Relaxed structures from a DFT study of Sc on Si's site at the Si core of the Frank partial of vacancy type in SiC (P63mc)

They can include metastable forms and reference structures, such as a clean host or a free molecule. Learned potentials proposed many of the starting structures, and made any amorphous part.

The defect in the perfect supercell (C384ScSi383, net moment 1 μB), relaxed in r2SCAN:
768
Lattice="15.992 -20.1532 0 15.992 20.1532 0 0 0 12.3107" pbc="T T T"
Si 15.993 -20.117 0.003
Si 17.771 -17.625 0.002
C 17.77 -15.731 -0.001
Si 15.992 -15.111 -0.001
C 10.662 -13.226 0
C 15.992 -13.223 0
C 21.324 -13.224 -0.001
Si 14.215 -12.593 0
Si 19.547 -12.594 0
C 8.886 -10.702 0
C 14.215 -10.699 0
C 19.546 -10.699 0
Si 10.662 -10.077 0
Si 15.992 -10.076 0
Si 21.323 -10.077 0
C 10.664 -8.189 0
C 15.993 -8.188 0
C 21.322 -8.188 0
Si 7.113 -7.561 0
Si 12.44 -7.558 0
Si 17.769 -7.557 0
Si 23.098 -7.558 0.001
C 12.442 -5.663 0
C 17.769 -5.663 0.001
C 23.098 -5.664 0.001
Si 5.343 -5.042 0.001
Si 10.666 -5.04 0
Si 15.993 -5.039 0
Si 21.321 -5.039 0.001
Si 26.648 -5.04 0
C 10.668 -3.151 0
C 15.993 -3.151 0.001
C 21.32 -3.151 0.001
C 26.645 -3.15 0.001
Si 3.596 -2.525 0.007
Si 8.893 -2.52 -0.001
Si 14.217 -2.52 0
Si 19.544 -2.52 0.001
Si 24.869 -2.519 0.002
C 3.561 -0.623 0.002
C 8.889 -0.625 0
C 14.217 -0.625 0
C 19.545 -0.625 0.001
C 24.873 -0.624 0
Si 5.336 0.001 0.001
Si 10.664 -0.002 0
Si 15.993 -0.002 0.001
Si 21.321 -0.001 0.001
Si 26.649 0.001 0.001
C 5.336 1.891 0
C 10.664 1.887 0
C 15.993 1.887 0.001
C 21.322 1.887 0.001
C 26.652 1.889 0
Si 7.111 2.52 0
Si 12.44 2.518 0
Si 17.769 2.518 0.001
Si 23.099 2.519 0.001
Si 28.43 2.521 0.001
C 7.11 4.415 0
C 12.439 4.412 0
C 17.77 4.412 0.001
C 23.1 4.413 0.001
C 28.43 4.416 0
Si 5.334 5.041 0
Si 10.662 5.036 0.001
Si 15.993 5.035 0.001
Si 21.323 5.036 0.001
Si 26.653 5.038 0
C 10.661 6.924 0.001
C 15.992 6.923 0.001
C 21.323 6.924 0
Si 8.884 7.556 0
Si 14.215 7.553 0.001
Si 19.547 7.555 0
Si 24.877 7.557 0
C 14.215 9.448 0.001
C 19.547 9.449 0
C 8.884 9.451 0
Si 10.66 10.073 0.001
Si 15.993 10.069 0.001
C 10.659 11.962 0
C 15.992 11.96 0
Si 12.435 12.59 0.001
Si 17.775 12.588 0.002
C 12.435 14.487 -0.001
C 17.772 14.488 0.002
Si 15.104 -17.624 1.541
C 15.102 -15.731 1.539
Si 13.326 -15.112 1.539
Si 18.66 -15.112 1.54
C 13.326 -13.224 1.539
C 18.658 -13.223 1.539
Si 11.55 -12.595 1.539
Si 16.881 -12.593 1.539
C 11.55 -10.7 1.539
C 16.881 -10.699 1.539
C 22.211 -10.7 1.539
Si 7.998 -10.079 1.539
Si 13.327 -10.076 1.539
Si 18.657 -10.076 1.539
C 7.999 -8.191 1.539
C 13.328 -8.188 1.539
C 18.657 -8.188 1.539
C 23.987 -8.189 1.539
Si 9.776 -7.559 1.539
Si 15.104 -7.557 1.539
Si 20.434 -7.558 1.539
Si 25.763 -7.559 1.54
C 9.779 -5.664 1.539
C 15.105 -5.663 1.539
C 20.434 -5.663 1.539
C 25.763 -5.664 1.539
Si 8.003 -5.041 1.54
Si 13.329 -5.039 1.539
Si 18.657 -5.039 1.539
Si 23.985 -5.04 1.539
C 2.849 -3.21 1.54
C 8.008 -3.152 1.539
C 13.33 -3.151 1.539
C 18.657 -3.151 1.539
C 23.983 -3.151 1.54
C 29.313 -3.15 1.541
Si 6.233 -2.522 1.541
Si 11.554 -2.52 1.539
Si 16.881 -2.52 1.539
Si 22.207 -2.519 1.54
Si 27.532 -2.517 1.543
C 6.225 -0.625 1.539
C 11.553 -0.625 1.539
C 16.881 -0.625 1.539
C 22.209 -0.625 1.539
C 27.538 -0.624 1.54
C 0.888 -0.454 1.537
Si 2.668 0.025 1.54
Si 8 -0.001 1.539
Si 13.328 -0.002 1.539
Si 18.657 -0.001 1.539
Si 23.985 0 1.54
Si 29.317 0 1.545
C 2.683 1.916 1.539
C 7.999 1.888 1.539
C 13.328 1.887 1.539
C 18.657 1.887 1.539
C 23.987 1.888 1.539
C 29.319 1.89 1.539
Si 4.451 2.532 1.54
Si 9.775 2.518 1.539
Si 15.104 2.517 1.539
Si 20.434 2.518 1.539
Si 25.764 2.52 1.54
C 4.449 4.425 1.539
C 9.774 4.413 1.539
C 15.104 4.412 1.539
C 20.435 4.412 1.539
C 25.765 4.414 1.539
Si 7.997 5.037 1.539
Si 13.327 5.035 1.539
Si 18.658 5.035 1.539
Si 23.988 5.037 1.539
C 7.997 6.926 1.539
C 13.327 6.924 1.539
C 18.658 6.924 1.539
C 23.989 6.925 1.539
Si 6.22 7.558 1.539
Si 11.55 7.555 1.539
Si 16.881 7.554 1.54
Si 22.212 7.555 1.539
C 11.549 9.45 1.539
C 16.881 9.448 1.54
C 22.213 9.449 1.539
Si 7.995 10.075 1.539
Si 13.326 10.071 1.54
Si 18.659 10.072 1.54
C 13.325 11.961 1.54
C 18.662 11.96 1.54
Si 15.102 12.586 1.544
Si 20.447 12.582 1.54
C 15.101 14.486 1.541
C 20.46 14.461 1.539
Si 13.323 15.112 1.539
Si 18.694 15.104 1.546
Sc 16.845 17.595 1.47
Si 15.993 -20.127 3.078
C 15.983 -18.237 3.092
Si 17.77 -17.626 3.078
C 17.77 -15.731 3.079
Si 15.992 -15.111 3.08
C 10.662 -13.226 3.078
C 15.992 -13.223 3.078
C 21.324 -13.224 3.079
Si 14.215 -12.593 3.078
Si 19.547 -12.594 3.078
C 8.886 -10.702 3.078
C 14.215 -10.699 3.078
C 19.546 -10.699 3.078
Si 10.662 -10.077 3.078
Si 15.992 -10.076 3.078
Si 21.323 -10.077 3.078
C 10.664 -8.189 3.078
C 15.993 -8.188 3.078
C 21.322 -8.188 3.078
Si 7.112 -7.56 3.079
Si 12.44 -7.558 3.078
Si 17.769 -7.557 3.078
Si 23.098 -7.558 3.078
C 7.118 -5.667 3.08
C 12.442 -5.663 3.078
C 17.769 -5.663 3.078
C 23.098 -5.664 3.078
Si 5.343 -5.041 3.079
Si 10.666 -5.04 3.079
Si 15.993 -5.039 3.078
Si 21.321 -5.039 3.078
Si 26.65 -5.04 3.079
C 5.367 -3.152 3.095
C 10.668 -3.151 3.079
C 15.993 -3.151 3.078
C 21.32 -3.151 3.078
C 26.646 -3.151 3.08
Si 3.587 -2.526 3.077
Si 8.892 -2.52 3.08
Si 14.217 -2.52 3.078
Si 19.544 -2.52 3.078
Si 24.87 -2.519 3.078
C 3.56 -0.623 3.077
C 8.889 -0.625 3.078
C 14.217 -0.625 3.078
C 19.545 -0.625 3.078
C 24.873 -0.625 3.078
C 30.205 -0.623 3.082
Si 5.334 0 3.078
Si 10.664 -0.002 3.078
Si 15.993 -0.002 3.078
Si 21.321 -0.001 3.078
Si 26.65 0 3.08
C 5.336 1.891 3.078
C 10.664 1.887 3.078
C 15.993 1.887 3.078
C 21.322 1.887 3.078
C 26.652 1.889 3.078
Si 7.111 2.519 3.079
Si 12.44 2.518 3.078
Si 17.769 2.518 3.078
Si 23.099 2.519 3.078
Si 28.43 2.521 3.079
C 7.11 4.415 3.079
C 12.439 4.412 3.078
C 17.77 4.412 3.078
C 23.1 4.413 3.078
C 28.43 4.416 3.078
Si 5.334 5.041 3.079
Si 10.662 5.036 3.078
Si 15.993 5.035 3.078
Si 21.323 5.036 3.078
Si 26.654 5.038 3.078
C 10.661 6.924 3.078
C 15.992 6.923 3.078
C 21.323 6.924 3.078
Si 8.884 7.556 3.078
Si 14.215 7.554 3.078
Si 19.547 7.555 3.078
Si 24.877 7.557 3.078
C 14.215 9.448 3.078
C 19.547 9.449 3.079
C 8.884 9.451 3.078
Si 10.66 10.073 3.078
Si 15.993 10.071 3.079
Si 21.326 10.071 3.08
C 10.66 11.963 3.078
C 15.992 11.959 3.081
C 21.328 11.956 3.082
Si 12.436 12.592 3.079
Si 17.771 12.594 3.08
C 12.436 14.488 3.078
C 17.77 14.488 3.078
Si 15.981 15.101 3.108
Si 14.198 17.629 3.111
C 15.899 16.94 3.234
Si 15.1 -17.62 4.622
C 15.1 -15.728 4.621
Si 13.325 -15.111 4.618
Si 18.658 -15.113 4.617
C 13.326 -13.223 4.617
C 18.658 -13.224 4.617
Si 11.55 -12.594 4.617
Si 16.881 -12.593 4.617
C 11.55 -10.7 4.617
C 16.881 -10.699 4.617
C 22.211 -10.7 4.617
Si 7.998 -10.079 4.618
Si 13.327 -10.076 4.617
Si 18.658 -10.076 4.617
C 7.999 -8.191 4.618
C 13.328 -8.188 4.617
C 18.657 -8.188 4.617
C 23.987 -8.19 4.617
Si 9.776 -7.558 4.617
Si 15.105 -7.557 4.617
Si 20.433 -7.558 4.617
Si 25.763 -7.56 4.617
C 9.779 -5.664 4.618
C 15.106 -5.663 4.617
C 20.433 -5.663 4.617
C 25.761 -5.665 4.617
Si 8.003 -5.039 4.619
Si 13.329 -5.039 4.617
Si 18.657 -5.039 4.617
Si 23.985 -5.04 4.617
C 8.012 -3.151 4.623
C 13.331 -3.151 4.617
C 18.657 -3.151 4.617
C 23.982 -3.151 4.617
C 29.283 -3.154 4.635
C 2.669 -3.149 4.617
Si 6.238 -2.52 4.623
Si 11.555 -2.52 4.617
Si 16.881 -2.52 4.617
Si 22.207 -2.519 4.617
Si 27.523 -2.519 4.626
C 0.887 -0.622 4.618
C 6.226 -0.624 4.619
C 11.553 -0.625 4.617
C 16.881 -0.625 4.617
C 22.209 -0.625 4.617
C 27.536 -0.624 4.619
Si 2.667 -0.003 4.614
Si 8 -0.001 4.617
Si 13.329 -0.002 4.617
Si 18.657 -0.001 4.617
Si 23.985 -0.001 4.617
Si 29.316 0.002 4.618
C 2.666 1.889 4.616
C 8 1.888 4.617
C 13.328 1.887 4.617
C 18.657 1.887 4.617
C 23.987 1.888 4.617
C 29.316 1.892 4.619
Si 4.443 2.519 4.616
Si 9.775 2.518 4.617
Si 15.104 2.517 4.617
Si 20.434 2.518 4.617
Si 25.764 2.52 4.617
C 4.443 4.416 4.616
C 9.774 4.413 4.617
C 15.104 4.412 4.617
C 20.434 4.412 4.617
C 25.765 4.414 4.617
Si 7.997 5.037 4.617
Si 13.327 5.035 4.617
Si 18.658 5.035 4.617
Si 23.988 5.037 4.617
C 7.997 6.926 4.617
C 13.327 6.924 4.617
C 18.658 6.924 4.617
C 23.989 6.925 4.617
Si 6.22 7.558 4.617
Si 11.549 7.554 4.617
Si 16.881 7.553 4.617
Si 22.212 7.555 4.618
C 11.548 9.447 4.617
C 16.882 9.448 4.617
C 22.213 9.448 4.619
Si 7.995 10.075 4.617
Si 13.324 10.069 4.617
Si 18.659 10.073 4.617
C 13.321 11.955 4.618
C 18.659 11.961 4.618
Si 15.098 12.579 4.625
Si 20.437 12.594 4.617
C 15.089 14.459 4.635
C 20.438 14.489 4.616
Si 13.32 15.11 4.623
Si 18.66 15.117 4.616
Si 16.871 17.629 4.632
C 15.99 -18.261 6.157
Si 17.769 -17.633 6.154
C 17.769 -15.737 6.155
Si 15.992 -15.11 6.157
C 10.661 -13.226 6.156
C 15.993 -13.223 6.157
C 21.323 -13.226 6.156
Si 14.216 -12.594 6.156
Si 19.546 -12.595 6.156
C 8.886 -10.702 6.156
C 14.216 -10.699 6.156
C 19.546 -10.7 6.156
Si 10.663 -10.077 6.156
Si 15.993 -10.076 6.156
Si 21.322 -10.077 6.156
C 10.664 -8.189 6.156
C 15.993 -8.188 6.156
C 21.322 -8.189 6.156
Si 7.11 -7.558 6.156
Si 12.44 -7.557 6.156
Si 17.769 -7.557 6.156
Si 23.097 -7.559 6.155
C 7.111 -5.664 6.156
C 12.442 -5.663 6.156
C 17.77 -5.663 6.156
C 23.096 -5.664 6.155
Si 5.334 -5.039 6.155
Si 10.666 -5.039 6.156
Si 15.993 -5.039 6.156
Si 21.32 -5.039 6.155
Si 26.645 -5.041 6.157
C 5.338 -3.15 6.157
C 10.67 -3.151 6.158
C 15.994 -3.151 6.155
C 21.319 -3.151 6.155
C 26.636 -3.152 6.161
Si 3.56 -2.519 6.152
Si 8.895 -2.519 6.158
Si 14.218 -2.52 6.156
Si 19.543 -2.519 6.155
Si 24.865 -2.519 6.158
C 3.557 -0.624 6.156
C 8.89 -0.624 6.156
C 14.217 -0.625 6.156
C 19.544 -0.625 6.156
C 24.872 -0.625 6.157
C 30.205 -0.625 6.156
Si 0 0.003 6.152
Si 5.334 0 6.155
Si 10.665 -0.001 6.156
Si 15.993 -0.002 6.156
Si 21.32 -0.001 6.155
Si 26.648 0.001 6.156
C 5.332 1.889 6.155
C 10.664 1.887 6.156
C 15.993 1.887 6.156
C 21.322 1.887 6.156
C 26.65 1.889 6.157
Si 7.109 2.519 6.155
Si 12.44 2.518 6.156
Si 17.769 2.518 6.156
Si 23.098 2.519 6.155
Si 28.427 2.521 6.156
C 7.109 4.414 6.156
C 12.439 4.412 6.156
C 17.77 4.412 6.156
C 23.099 4.413 6.156
C 28.428 4.416 6.156
Si 5.331 5.038 6.155
Si 10.662 5.035 6.156
Si 15.993 5.035 6.156
Si 21.323 5.036 6.156
Si 26.652 5.039 6.156
C 10.661 6.924 6.156
C 15.993 6.923 6.156
C 21.323 6.924 6.156
Si 8.884 7.556 6.156
Si 14.215 7.553 6.156
Si 19.547 7.555 6.156
Si 24.877 7.557 6.156
C 14.215 9.447 6.156
C 19.547 9.45 6.156
C 8.883 9.45 6.156
Si 10.659 10.072 6.156
Si 15.994 10.068 6.157
Si 21.325 10.075 6.156
C 10.658 11.961 6.156
C 15.994 11.953 6.159
C 21.325 11.963 6.156
Si 12.434 12.589 6.156
Si 17.77 12.593 6.155
C 12.429 14.484 6.158
C 17.768 14.488 6.156
Si 15.989 15.109 6.157
C 15.987 16.999 6.179
Si 14.208 17.632 6.157
Si 15.103 -17.63 7.693
C 15.103 -15.736 7.694
Si 13.326 -15.113 7.694
Si 18.658 -15.114 7.694
C 13.327 -13.225 7.695
C 18.658 -13.225 7.695
Si 11.55 -12.595 7.695
Si 16.882 -12.592 7.694
C 11.551 -10.701 7.695
C 16.881 -10.698 7.695
C 22.21 -10.702 7.695
Si 7.997 -10.078 7.695
Si 13.328 -10.076 7.695
Si 18.658 -10.076 7.695
C 7.998 -8.189 7.695
C 13.329 -8.188 7.695
C 18.657 -8.188 7.695
C 23.985 -8.19 7.695
Si 9.775 -7.558 7.695
Si 15.105 -7.557 7.695
Si 20.433 -7.557 7.695
Si 25.76 -7.561 7.694
C 9.777 -5.663 7.695
C 15.106 -5.663 7.695
C 20.433 -5.663 7.695
C 25.757 -5.666 7.694
Si 8 -5.039 7.694
Si 13.33 -5.039 7.695
Si 18.657 -5.039 7.695
Si 23.981 -5.04 7.694
C 8.003 -3.15 7.695
C 13.332 -3.151 7.695
C 18.657 -3.151 7.695
C 23.977 -3.152 7.694
C 29.306 -3.155 7.692
C 2.67 -3.149 7.695
Si 6.225 -2.519 7.693
Si 11.557 -2.52 7.695
Si 16.881 -2.52 7.695
Si 22.203 -2.519 7.695
Si 27.53 -2.52 7.692
C 0.89 -0.621 7.694
C 6.223 -0.624 7.694
C 11.554 -0.625 7.695
C 16.881 -0.625 7.695
C 22.207 -0.625 7.695
C 27.538 -0.625 7.695
Si 2.669 0.002 7.693
Si 8 -0.001 7.694
Si 13.329 -0.001 7.695
Si 18.657 -0.001 7.695
Si 23.983 0 7.694
Si 29.315 0.001 7.692
C 2.666 1.89 7.694
C 7.998 1.888 7.695
C 13.329 1.887 7.695
C 18.657 1.887 7.695
C 23.986 1.888 7.695
C 29.317 1.89 7.694
Si 4.444 2.52 7.694
Si 9.775 2.518 7.695
Si 15.105 2.517 7.695
Si 20.434 2.518 7.695
Si 25.762 2.52 7.694
C 4.443 4.415 7.695
C 9.774 4.413 7.695
C 15.104 4.412 7.695
C 20.435 4.412 7.695
C 25.763 4.414 7.695
Si 7.997 5.037 7.694
Si 13.327 5.035 7.695
Si 18.658 5.035 7.695
Si 23.987 5.037 7.695
C 7.996 6.925 7.695
C 13.327 6.923 7.695
C 18.659 6.923 7.695
C 23.988 6.926 7.695
Si 6.219 7.557 7.694
Si 11.55 7.554 7.694
Si 16.882 7.552 7.695
Si 22.212 7.556 7.695
C 11.549 9.449 7.695
C 16.883 9.445 7.694
C 22.212 9.451 7.695
Si 7.994 10.074 7.694
Si 13.326 10.069 7.694
Si 18.659 10.073 7.694
C 13.324 11.958 7.694
C 18.659 11.962 7.695
Si 15.101 12.586 7.692
Si 20.436 12.595 7.694
C 15.097 14.481 7.692
C 20.436 14.49 7.695
Si 13.32 15.109 7.692
Si 18.659 15.114 7.692
Si 16.888 17.639 7.683
Si 15.99 -20.147 9.229
C 15.99 -18.26 9.232
Si 17.77 -17.632 9.233
C 17.769 -15.737 9.233
Si 15.992 -15.11 9.231
C 10.661 -13.226 9.233
C 15.993 -13.222 9.232
C 21.323 -13.226 9.233
Si 14.216 -12.594 9.233
Si 19.546 -12.595 9.233
C 8.886 -10.702 9.233
C 14.216 -10.699 9.233
C 19.546 -10.7 9.233
Si 10.663 -10.077 9.233
Si 15.993 -10.076 9.233
Si 21.322 -10.077 9.233
C 10.664 -8.189 9.233
C 15.993 -8.188 9.233
C 21.322 -8.189 9.233
Si 7.11 -7.558 9.233
Si 12.44 -7.558 9.233
Si 17.769 -7.557 9.233
Si 23.097 -7.559 9.233
C 7.111 -5.664 9.233
C 12.442 -5.663 9.233
C 17.77 -5.663 9.233
C 23.096 -5.664 9.234
Si 5.334 -5.039 9.233
Si 10.666 -5.039 9.233
Si 15.993 -5.039 9.233
Si 21.32 -5.039 9.234
Si 26.643 -5.042 9.231
C 5.339 -3.15 9.232
C 10.67 -3.151 9.232
C 15.994 -3.151 9.234
C 21.319 -3.151 9.234
C 26.636 -3.153 9.227
Si 3.565 -2.517 9.231
Si 8.895 -2.519 9.231
Si 14.218 -2.52 9.233
Si 19.543 -2.519 9.234
Si 24.863 -2.519 9.231
C 3.558 -0.623 9.233
C 8.89 -0.624 9.232
C 14.217 -0.625 9.233
C 19.545 -0.625 9.234
C 24.872 -0.625 9.233
C 30.205 -0.624 9.232
Si 5.336 0 9.233
Si 10.665 -0.001 9.233
Si 15.993 -0.002 9.233
Si 21.32 -0.001 9.234
Si 26.648 0.002 9.231
C 5.332 1.889 9.233
C 10.664 1.887 9.233
C 15.993 1.887 9.233
C 21.322 1.887 9.234
C 26.65 1.889 9.232
Si 7.109 2.519 9.233
Si 12.44 2.518 9.233
Si 17.769 2.518 9.233
Si 23.098 2.519 9.234
Si 28.427 2.522 9.232
C 7.109 4.414 9.233
C 12.439 4.412 9.233
C 17.77 4.412 9.233
C 23.099 4.413 9.234
C 28.428 4.416 9.233
Si 5.331 5.038 9.233
Si 10.662 5.035 9.233
Si 15.993 5.035 9.233
Si 21.323 5.036 9.233
Si 26.652 5.039 9.233
C 10.661 6.924 9.233
C 15.993 6.923 9.234
C 21.323 6.924 9.233
Si 8.884 7.555 9.233
Si 14.215 7.552 9.233
Si 19.547 7.555 9.233
Si 24.877 7.557 9.233
C 14.215 9.447 9.233
C 19.547 9.45 9.233
C 8.883 9.45 9.233
Si 10.659 10.072 9.233
Si 15.994 10.065 9.232
Si 21.325 10.074 9.233
C 10.657 11.96 9.233
C 15.994 11.953 9.229
C 21.325 11.963 9.233
Si 12.433 12.587 9.23
Si 17.771 12.591 9.233
C 12.427 14.483 9.228
C 17.768 14.488 9.233
Si 15.99 15.102 9.221
C 15.979 16.994 9.201
Si 14.202 17.636 9.221
C 29.278 -3.159 10.741
C 15.082 14.455 10.742
Si 16.896 17.647 10.709
Si 15.099 -17.618 10.765
C 15.1 -15.727 10.767
Si 13.325 -15.11 10.771
Si 18.658 -15.112 10.772
C 13.326 -13.223 10.772
C 18.658 -13.224 10.772
Si 11.549 -12.594 10.772
Si 16.881 -12.593 10.772
C 11.55 -10.7 10.772
C 16.881 -10.699 10.772
C 22.211 -10.7 10.772
Si 7.998 -10.079 10.772
Si 13.327 -10.076 10.772
Si 18.658 -10.076 10.772
C 8 -8.191 10.771
C 13.328 -8.188 10.772
C 18.657 -8.188 10.772
C 23.987 -8.19 10.772
Si 9.776 -7.558 10.772
Si 15.105 -7.557 10.772
Si 20.433 -7.558 10.772
Si 25.762 -7.56 10.772
C 9.779 -5.664 10.771
C 15.106 -5.663 10.772
C 20.433 -5.663 10.773
C 25.761 -5.665 10.772
Si 8.004 -5.04 10.771
Si 13.329 -5.039 10.772
Si 18.657 -5.039 10.773
Si 23.984 -5.04 10.772
C 8.013 -3.151 10.766
C 13.331 -3.151 10.772
C 18.657 -3.151 10.773
C 23.982 -3.151 10.773
C 2.672 -3.149 10.773
Si 6.24 -2.519 10.765
Si 11.555 -2.52 10.772
Si 16.881 -2.52 10.773
Si 22.206 -2.519 10.773
Si 27.51 -2.516 10.763
C 0.888 -0.619 10.77
C 6.226 -0.623 10.771
C 11.553 -0.625 10.772
C 16.881 -0.625 10.772
C 22.209 -0.625 10.772
C 27.536 -0.623 10.77
Si 2.674 0.001 10.775
Si 8.001 0 10.771
Si 13.329 -0.002 10.772
Si 18.657 -0.001 10.773
Si 23.985 0 10.772
Si 29.314 0.005 10.768
C 2.666 1.89 10.773
C 8 1.889 10.772
C 13.328 1.887 10.772
C 18.657 1.887 10.772
C 23.987 1.888 10.772
C 29.316 1.892 10.77
Si 4.445 2.52 10.773
Si 9.775 2.518 10.772
Si 15.104 2.517 10.772
Si 20.434 2.518 10.772
Si 25.763 2.52 10.772
C 4.443 4.416 10.773
C 9.774 4.413 10.772
C 15.104 4.412 10.772
C 20.435 4.412 10.772
C 25.765 4.414 10.772
Si 7.997 5.037 10.772
Si 13.327 5.035 10.772
Si 18.658 5.035 10.772
Si 23.988 5.037 10.772
C 7.997 6.926 10.772
C 13.327 6.924 10.772
C 18.658 6.924 10.772
C 23.989 6.925 10.772
Si 6.22 7.558 10.772
Si 11.549 7.553 10.772
Si 16.881 7.553 10.773
Si 22.212 7.555 10.772
C 11.547 9.447 10.772
C 16.882 9.448 10.773
C 22.213 9.448 10.771
Si 7.995 10.075 10.772
Si 13.323 10.066 10.772
Si 18.659 10.072 10.772
C 13.319 11.954 10.771
C 18.659 11.961 10.772
Si 15.097 12.566 10.763
Si 20.438 12.593 10.773
C 20.437 14.489 10.773
Si 13.31 15.103 10.763
Si 18.66 15.113 10.771
C 15.823 16.883 12.022
C 15.983 -18.234 12.295
C 7.118 -5.667 12.309
C 5.369 -3.153 12.294
C 30.204 -0.621 12.308
Si 21.326 10.071 12.309
C 21.328 11.956 12.308
Si 15.978 15.04 12.286
Si 14.145 17.645 12.285
